Calculated properties

At the r2SCAN + T-matrix and Boltzmann transport level, Ir on Si's site in 3C-SiC (F-43m) (charge +1, no free-carrier scattering, 1e20 defects/cm³) (remark: this method missed its lab check on dopants that give free carriers) shows a κ$_{lat}$ at room temperature with the defects modeled as pure mass disorder of 175 W/(m K).